Simulation summary

[r2SCAN+rVV10] Ba3SnO [P6_3/mmc], (11-21) surface: electron work function = 2.34 eV
[r²SCAN] KW2O6 [Cmmm], (010) surface: electron work function = 1.50 eV
[r²SCAN] Zr6Pd2Ag [I4/mmm], (107) surface: electron work function = 3.65 eV
[r²SCAN] MnFe6Co [R-3m], (10-10) surface: electron work function = 4.02 eV